DFT (r2SCAN) predicts that Hf2V2WO12 [Pbcn, No. 60] has a total magnetic moment per atom of 0.00 μ_B/atom.

DFT (r2SCAN) predicts that LuSc3Se4 [Pm-3m, No. 221] has a total magnetic moment per atom of 0.00 μ_B/atom.